Calculations on substitutional W on the In site in thortveitite-type In2Si2O7 (1 of 6 replaced) with LDA (remark: doubtful: differences from other cells or methods may come from unequal k-meshes, smearings or other settings) yield a largest spin moment on one atom of 2.279 μB. With PBEsol, we obtain for the niobium chromium silicide Nb2Cr3Si in P6_3/mmc, no. 194 a density of states within about 0.4 eV of the Fermi level of 0.612 states/eV per atom. Calculations on Ga substituting for Ge in K2CdGeO4 in I-4 (1 in 4) with DD-RSH-CAM yield a theoretical widest gap near the Fermi level of 3.326 eV, a theoretical gap between filled and empty levels of 1.979 eV, a net spin moment of the cell of 1 μB and a largest spin moment on one atom of 0.256 μB. With r2SCAN+D3(BJ)-ATM, we obtain for a (110)-oriented surface of Mg-Ag-Sn compound Mg4Ag5Sn in P4/mmm, no. 123 (9.6 Å thick film) a density of states within about 0.2 eV of the Fermi level of 0.315 states/eV per atom.